First-principles data

Within r2SCAN+rVV10 with HSE06 band edges, the orthorhombic TlI (111)/tetragonal BaTiO₃ (110) interface is found to have a valence-band offset (film minus the substrate) of 1.44 eV.
Within r2SCAN with HSE06 band edges, the crystalline W₃Al/Al₂O₃ interface, with 4.5 interfacial O atoms per nm² (remark: a learned potential made the glass; doubtful) is found to have a p-type SBH of 3.946 eV.
the cubic GaSb (111)A/trigonal SrMg₂As₂ (0001) interface was studied in r2SCAN+rVV10, where its work of separation W_sep equals 0.95 J/m2, its minimum interfacial distance equals 2.71 Å and its interface dipole potential equals 0.95 eV.
Within r2SCAN+rVV10, the trigonal Ag₂F (101̄0)/cubic NdN (100) interface (remark: this method failed a lab check: work of separation) is found to have a work of separation W_sep of 1.74 J/m2.